DFT results

crystal & symmetry & case & method & result \\
\hline
Cu & #225 & Al-S pair (Al on Cu's site and S on Cu's site), 108-site supercell & r2SCAN & distance between the aluminum and sulfur atoms in the most energetically favorable arrangement found 5.13 Å \\
gaseous Al(SH)3 & - & - & PBE0-D3(BJ) & Al-S bond length (central atom to ligand) 2.176 Å; IAO charge on the central Al 0.78 e; q(Al) of the central atom from Bader analysis 2.27 e \\